First-principles data

InGaZnO<sub>4</sub> in the amorphous state, O atom (bonded to 1 In, 1 Ga and 2 Zn; 3.70 Å from the defect) at interstitial H (charge +1; as a hydroxyl; nearest metals Zn at 2.5 Å, Ga at 2.5 Å, In at 2.6 Å, In at 3.4 Å and In at 3.4 Å) by LAK on r2SCAN geometries (remark: such values missed their lab check; a learned potential made the glass) => ¹⁷O quadrupole coupling C_Q (eQV_zz/h) -1.56 MHz
TiCp2Me2 adsorbed on hydroxylated α-Al2O3(0001), with 15.3 bridging OH per nm², non-dissociative adsorption, θ = 0.73 nm⁻² by r2SCAN+rVV10 => Bader net charge on the adsorbed molecule or its fragments 0.00 e, vacuum-level change caused by the adsorbate 0.12 eV
α-quartz SiO<sub>2</sub> [#154], C–C complex (C<sub>Si</sub>–C<sub>O</sub>), in the q = 0 charge state by r2SCAN (remark: such values missed their lab check) => initial-state O 1s core-level binding-energy shift relative to the perfect crystal (single atom 1.9 Å from the defect center, lower value of the 2 inequivalent sites at that distance) 0.40 eV, initial-state O 1s core-level binding energy shift relative to the pristine crystal for an atom 1.9 Å from the defect center (higher value of 2 inequivalent site types at that distance) 0.98 eV, initial-state chemical shift of the oxygen 1s binding energy for one atom 2.1 Å from the centre of the defect, referenced to the perfect lattice 0.85 eV, initial-state chemical shift of the oxygen 1s binding energy for one atom 2.7 Å from the centre of the defect, referenced to the perfect lattice -0.03 eV, initial-state chemical shift of the oxygen 1s binding energy for one atom 3.0 Å from the centre of the defect, referenced to the perfect lattice -0.03 eV, initial-state chemical shift of the oxygen 1s binding energy for one atom 3.2 Å from the centre of the defect, referenced to the perfect lattice -0.23 eV
Al1 Mo3 [#223], F substituting for Mo in an off-center position by r2SCAN => relaxation volume in a 216-site supercell 1.1 Å3, shortest defect–Al distance 1.87 angstrom, Δr(F), displacement of the defect atom from the site centre 1.14 angstrom
Si-I, In–Ge complex (In<sub>Si</sub>–Ge<sub>Si</sub>), charge -1, atom: Si with 3 Si at 2.33 Å and 1 In at 2.51 Å, 2.5 Å from the defect by r2SCAN ΔSCF (remark: such values missed their lab check; one k-point can split like atoms by about 0.3 eV; the frozen core may make Si's shifts 10 to 20% too large) => Si 2p binding energy shift with respect to the pristine bulk -0.83 eV, Si 2p initial-state CLS vs. defect-free bulk -0.78 eV, final-state relaxation contribution to the Si 2p BE shift from the perfect-lattice value -0.05 eV
gas-phase reaction Ir(CO)3 → Ir(CO)2 + CO by r2SCAN-D4//PBE0-D3(BJ) (remark: not checked against measurements; spin-orbit coupling is treated only roughly) => DH_298 (bond dissociation enthalpy) 174.5 kJ/mol
amorphous HfO<sub>2</sub> surface with an F coverage of 6.7 nm⁻², ligand transfer F* + AlH(CH3)2 → H* + AlF(CH3)2, which hands H to a top Hf atom (originally bonded to 5 F and 1 O), 1.19 nm² surface cell by transition-state theory on RPBE//r2SCAN+rVV10 (remark: r2SCAN+rVV10 missed its lab check on barriers; a higher saddle may lie on the way; a lower path may exist; one patch of a glass that a learned potential made; the barrier may be largely the molecule's release from another site; the products lie above the transition state; the surface is metastable, as it has a lower form) => log10 of the rate per empty site in s⁻¹ for gas-phase reactant at 1 Torr crossing the barrier at 350 °C -7.8, log10 of the rate constant (s⁻¹) from the adsorbed state at 150 °C -8.4, log10 of the rate constant (s⁻¹) from the adsorbed state at 250 °C -4.5, log10 of the rate constant (s⁻¹) from the adsorbed state at 350 °C -1.8
Pt(MeCp)Me3 adsorbed on Si0.5Ge0.5(100), with OH on each dimer's Si and H on its Ge, on alternate sides of the row, coverage 0.82 per nm², intact by RPBE-D3//r2SCAN+rVV10 (remark: not checked against measurements; one random arrangement of the alloy) => E<sub>slab</sub>+ads − E<sub>slab</sub> − E<sub>ads</sub>,free -0.76 eV
reaction [Ce(H<sub>2</sub>O)<sub>8</sub>]³⁺ + C<sub>6</sub>H<sub>4</sub>O<sub>2</sub>²⁻ ⇌ [Ce(C<sub>6</sub>H<sub>4</sub>O<sub>2</sub>)(H<sub>2</sub>O)<sub>6</sub>]⁺ + 2 H<sub>2</sub>O in aqueous solution, ligand, in any protonation state: catecholate by r2SCAN-D4/SMD//B3LYP-D4 with 12 explicit outer waters (remark: the same calculation in ωB97M-V/SMD missed its lab check; the method's mean absolute error on like measurements is 1.9 log units; Ce's f orbital was held fixed, which can move it by several kJ/mol) => log10 of the association constant at 25 °C 13.9
gaseous Hf(OMe)4(OH2), name: aquatetramethoxohafnium by r2SCAN-D4//ωB97X-D3(BJ) (remark: not checked against measurements) => vertical ionization energy 8.46 eV, adiabatic ionization energy 8.13 eV
In<sub>2</sub>O<sub>3</sub> in the amorphous state, O atom (bonded to 4 In at 2.10 to 2.29 Å), no defects, quench #2 by r2SCAN with semicore states (remark: such values missed their lab check; a learned potential made the glass; the sign means little, as η is near 1) => ¹⁷O quadrupole coupling C_Q (eQV_zz/h) 2.06 MHz
reaction MoH2Cp2* + O* → MoH2(Cp)* + cyclo[CH(O)CHCHCHCH]* on Mo(110) precovered with 6.8 O per nm², surface cell area 1.75 nm² by harmonic transition-state theory on RPBE//rev-vdW-DF2 (remark: the saddle has no imaginary mode on a rigid slab; the barrier may be too low, as DFT didn't follow the whole path; DFT didn't follow the whole path; may be too fast, as any rise to the separated fragments isn't counted) => base-10 logarithm of the per-site forward rate constant in s⁻¹ at 200 °C and unit coverages -1.5, base-10 logarithm of the per-site forward rate constant in s⁻¹ at 300 °C and unit coverages 1.1, base-10 logarithm of the per-site forward rate constant in s⁻¹ at 400 °C and unit coverages 2.9
the reaction Al(CH3)2Cl2* + ScCl2* → Al(CH3)Cl2* + Sc(CH3)Cl2* on Al/Sc-terminated Al3Sc(111) by optB88-vdW//rev-vdW-DF2 (remark: this method puts whole depositions too far uphill) => energy change of the surface reaction, each species adsorbed on its own -0.30 eV
the reaction CCHCHCHCHC* → 2 CHCHC* on Si-terminated Mo3Si(110) by rev-vdW-DF2 (remark: this method missed its lab check) => E<sub>a</sub> from the adsorbed reactant 1.14 eV
amorphous Si3N4 with 4.3 NH2 and 4.3 NH per nm², (tert-butyl)(dimethylamino)dimethylsilane adsorbed, 1.16 nm² cell, gas at 10 Pa by transition-state theory on ωB97M-V//r2SCAN+rVV10 (remark: not checked against measurements; one patch of a glass that a learned potential made; the slab has a lower form) => lg θ<sub>eq</sub> for molecular adsorption at 250 °C, with no reactions considered -7.5
bilayer H-MoTe<sub>2</sub> at 0° twist with the stacking sequence AbA BcB, site letters run upward through the stack, cations lowercase and anions uppercase by r2SCAN+rVV10 => interlayer distance between facing atomic planes 3.572 angstrom, interlayer shear phonon frequency with the layers treated as rigid 14.4 cm-1, interlayer breathing frequency ω<sub>LB</sub> in the rigid-layer model 23.3 cm-1
solid C8H18Cl4Si2 (SMILES CC(C)(C)[Si](Cl)(Cl)[Si](Cl)(Cl)C(C)(C)C), molecular crystal, space group P-1, 1 formula unit per primitive cell by PBE0-D4//rev-vdW-DF2 (remark: the same calculation in rev-vdW-DF2 missed its lab check on differences between like compounds) => vibrationless sublimation energy Δ<sub>sub</sub>E at 0 K 84.2 kJ/mol, sublimation enthalpy ΔH<sub>sub</sub> at 298 K 79.9 kJ/mol, D4 London dispersion contribution to the sublimation energy (no vibrations) 97.6 kJ/mol
aqueous cleavage of the Sn-O bond of Sn(OH)3-OSi(OH)3 (a cluster model of a silicate of Sn) by water, 3 extra explicit H2O, pure water, hydrolysis reaction by PBE0-D3(BJ)/SMD//B3LYP-D4 (remark: this method missed its lab check; no saddle was found, so a constrained structure stands in for it; includes the metal's uptake of water; the metal may hold too few waters; forms with a further bridge, which can be much lower, were left out) => Gibbs free energy of activation for Sn–O bond cleavage at 25 °C relative to the separated reactants 1.2 kJ/mol
ionizing electron–Al(NH<sub>2</sub>)<sub>2</sub> collision producing Al(NH<sub>2</sub>) + NH<sub>2</sub>⁺ + 2e in the gas phase by PBE0-D3(BJ)//ωB97X-D3(BJ) (remark: not checked against measurements) => minimum energy thermochemically required for the reaction at 0 K 13.77 eV
gaseous PMe2Ph by PBE0-D3(BJ) => closest P-C separation between the central atom and its ligands 1.829 angstrom, largest P-C separation between central P and a ligand C 1.843 angstrom, IAO net atomic charge on the central phosphorus atom 0.57 e, net Bader charge on the P center 1.58 e
a-InZnO (In:Zn = 1:5), Zn atom (bonded to 5 O at 1.96 to 2.20 Å), no defects, quench #2 by LAK on r2SCAN geometries (remark: such values missed their lab check; a learned potential made the glass) => ⁶⁷Zn quadrupolar coupling constant C_Q 18.1 MHz
α-GaN, Zn-on-Ga substitution (Zn<sub>Ga</sub>), direction-averaged, q = -1, n<sub>def</sub> = 1e20 cm⁻³, carrier-phonon scattering not included by r2SCAN + T-matrix and Boltzmann transport (remark: this method missed its lab check on dopants that give free carriers) => lattice thermal conductivity at room temperature with defect scattering from the mass difference only 238 W/(m·K)
bare Ru(0001) slab, W atom (in Cl3W; bonded to 3 Cl, and to 4 Ru of the surface) of the adsorbed product of the step WCl4* → WCl3* + Cl* (earlier: WCl5 dissociates at its bond to Cl), adsorbed at an areal density of 0.99/nm² by r2SCAN ΔSCF on r2SCAN+rVV10 geometries (remark: not checked against measurements; the product may have lower forms; less sure for a transition metal in a compound) => ΔE<sub>B</sub>(W 4f7/2) relative to W bound to 6 F in WF<sub>6</sub>(g), with the adsorbate-free work function φ added to the Fermi-referenced E<sub>B</sub> -8.81 eV, W 4f7/2 binding-energy shift excluding final-state relaxation, with the pre-adsorption surface work function added (reference: W bonded to 6 F in gas-phase WF<sub>6</sub>) -4.41 eV, final-state (FS) term of the W 4f7/2 CLS (ref. W bound to 6 F in WF<sub>6</sub> gas, adsorbate-free surface WF added) -4.40 eV
amorphous phase of In-Ga-Zn-O with 5:1:3 cation stoichiometry, In atom (bonded to 5 O; 3.58 Å from the defect) at an O vacancy holding two H (charge 0; as two H on metals; the missing O was bonded to 3 In and 1 Zn; nearest metals In at 1.9 Å, In at 2.5 Å, In at 2.5 Å, Zn at 2.6 Å and In at 3.6 Å) by r2SCAN (remark: not checked against measurements; a learned potential made the glass; with the core hole its sign may differ) => In 1s BE shift (initial state only) vs. mean In BE of the defect-free film 0.27 eV, In 1s binding energy shift in the initial-state approximation, relative to the same atom without the defect -0.14 eV
Cl-loss channel forming SiFI2⁻ in DEA to gaseous SiFClI2 by ωB97M-V//ωB97X-D3(BJ) (remark: not checked against measurements) => minimum energy thermochemically required for the reaction at 0 K 1.37 eV
K atom inserted into amorphous Si<sub>4</sub>O<sub>5</sub>N<sub>2</sub>, q = +1, cell-to-cell mean by PBEsol on r2SCAN geometries (remark: not checked against measurements; a learned potential made the glass) => effective migration barrier over 10 Å, measured from the lowest site 1.80 eV
fluorinated silicate glass (SiOF) containing 7 at.% F (Si<sub>36</sub>F<sub>8</sub>O<sub>68</sub> cell), reaction Si-O + H2 → Si-H + H-O of one molecule with one Si-O bond, at the bond with the lowest TS energy found by rev-vdW-DF2 on r2SCAN+rVV10 geometries (remark: barely checked against measurements; the glass is a bond-switching model; probably about 0.2 eV too low, to judge by coupled cluster on molecules) => transition-state energy above the molecule's lowest state beside the bond 2.08 eV
Se vacancy in free-standing puckered monolayer GeSe by rev-vdW-DF2 (remark: such values missed their lab check) => ε(1+/0) − E<sub>v</sub> -0.05 eV, E<sub>c</sub> − ε(1+/0) 1.24 eV, (+1/0) charge transition level relative to the vacuum level -4.76 eV, ε(0/1−) − E<sub>v</sub> 0.65 eV, E<sub>c</sub> − ε(0/1−) 0.54 eV, (0/-1) charge transition level relative to the vacuum level -4.06 eV
oxygen vacancy in amorphous indium–gallium–zinc oxide (In:Ga:Zn atomic ratio 3:1:2), 168-atom cell, configuration 2 by DD-PBE0 (remark: a learned potential made the glass; not checked against measurements) => trap depth below E<sub>C</sub> of the (+2/0) level, with the energetically preferred site taken for each charge -0.04 eV
rupture of the boron–oxygen bond of B(OH)<sub>2</sub>–OSi(OH)<sub>3</sub>, a molecular model of borosilicate glass, through H<sub>3</sub>O⁺-mediated acid hydrolysis in water, 1 further explicit water, etchant at 1 mol/L, associative path by ωB97M-V/SMD//B3LYP-D4 (remark: this method missed its lab check; in ωB97M-V/SMD it lies below a neighboring minimum, so is no barrier from that side; with so few waters the separated reactants lie too high, so the etchant seems too reactive) => ΔG‡(TS2, H transfer) measured from the separated reactants at 25 °C 68.3 kJ/mol
wz-Al<sub>0.83</sub>Sc<sub>0.17</sub>N with a cation-site Lu concentration of 2.08%, zero external stress, random alloy modelled by one Al<sub>39</sub>Sc<sub>8</sub>LuN<sub>48</sub> SQS by HSE06 on r2SCAN+rVV10 geometries (remark: this method missed its lab check) => theoretical energy gap (counting any defect levels) 5.1 eV
gas-phase reaction RuCpI(CO)2 → RuCp(CO)2 + I by ωB97M(2)//PBE0-D3(BJ) (remark: not checked against measurements) => DH_298 (bond dissociation enthalpy) 258.1 kJ/mol